Computed values

MnCl2 [R-3m], on the lattice of NiCl2 / rev-vdW-DF2 / largest atomic spin magnetic moment: 4.388 Bohr magnetons
K5VO4 [Pmmn] / PBE+U / largest atomic spin magnetic moment: 1.840 Bohr magnetons